Task: estimate the PBEsol on r2SCAN geometries result for amorphous Ru50Ti50 with one titanium atom removed (mean over sites) (remark: not checked against measurements; a learned potential made the glass; only 1 site gave a value; sites were chosen for an easy hop of the host's atom).
Answer: barrier for a neighbouring Ti atom to hop in 0.94 eV

Task: estimate the PBEsol on r2SCAN geometries result for a vacancy of Ti in amorphous TiN (mean over sites) (remark: not checked against measurements; a learned potential made the glass; sites were chosen for an easy hop of the host's atom).
Answer: barrier for a neighbouring Ti atom to hop in 1.39 eV